Computed values

Within DFT (r2SCAN), Mg2NiGa8 (P4/mmm) is found to have a ρ × λ (worst axis) of 11.7 ×10⁻¹⁶ Ω m².
HfNiIrPt (Pmmm, no. 47) was studied in DFT (r2SCAN), where its average interband dielectric loss factor ε″ over the 800–2500 nm band equals 24.
Sr3HfV2O9 (C2, no. 5) was studied in r2SCAN+U shifted to the HSE06 gap, where its refractive index at 589 nm in a direction 25° from the a axis equals 2.27, its index of refraction for b-polarized light (589 nm) equals 2.34 and its index of refraction at 589 nm for light polarized 26° from the c-axis equals 2.37.
Ir2AuGa2 (P4/mbm) was studied in DFT (r2SCAN), where its unscreened Drude plasma frequency ħω_p equals 4.89 eV, its minimum Drude plasma frequency over polarization directions equals 4.66 eV, its lowest plasmon energy equals 16.77 eV, its −ε1/ε2 at 633 nm equals 0.24, its solar absorptivity of the opaque material equals 41 % and its visible light transmittance of a 10 nm film equals 29 %.
Within r2SCAN+rVV10, (H3O)CF3SO3 (P21/c, no. 14) is found to have a Bader volume averaged over C sites of 3.2 Å3, a Bader volume averaged over H sites of 1.3 Å3, a Bader volume averaged over S sites of 4.8 Å3, a Bader volume averaged over O sites of 16.9 Å3 and a Bader volume averaged over F sites of 15.0 Å3.
Within DFT (r2SCAN), Cs2Ru2OF10 (P2/c) is found to have an average Cs Bader charge of 0.96 e, an average Ru Bader charge of 2.46 e, an average O Bader charge of -0.81 e and an average F Bader charge of -0.60 e.
Within DFT (r2SCAN), Zr2TaRu (Imm2, no. 44) is found to have an unscreened Drude plasma frequency ħω_p of 4.52 eV, a minimum Drude plasma frequency over polarization directions of 3.30 eV, a lowest plasmon energy of 13.74 eV, a −ε1/ε2 at 633 nm of 0.01, a solar absorptivity of the opaque material of 38 % and a visible light transmittance of a 10 nm film of 15 %.
Within DFT (r2SCAN), Mg8Zn2Sn (C2/m, no. 12) is found to have a bulk modulus K of 44 GPa.
Within DFT (r2SCAN), the 99Ru Mössbauer spectrum of TiMnRuRh (F-43m) is found to have a Ru isomer shift relative to Ru metal of -0.15 mm/s, a ruthenium nuclear quadrupole coupling e²Qq of 0.10 mm/s, a ruthenium electric field gradient (Vzz) of 1.33 ×10²¹ V/m² and a (Vxx − Vyy)/Vzz at the Ru site of 0.00.
La2YAg3 (P4/mmm, no. 123) was studied in DFT (r2SCAN), where its 5d-projected local density of states at the Fermi level per eV per lanthanum atom equals 1.16, its 4f-projected local density of states at the Fermi level per eV per lanthanum atom equals 0.11, its 4d-projected local density of states at the Fermi level per eV per yttrium atom equals 0.79 and its 4d-projected local density of states at the Fermi level per eV per silver atom equals 0.065.
Within DFT (r2SCAN), Pd3PtAl3Ge (R3) is found to have an average interband dielectric loss factor ε″ over the 800–2500 nm band of 18.
Sr2ZnInN (P21/m, no. 11) was studied in r2SCAN+rVV10, where its cell volume per atom equals 25.3 Å³ per atom.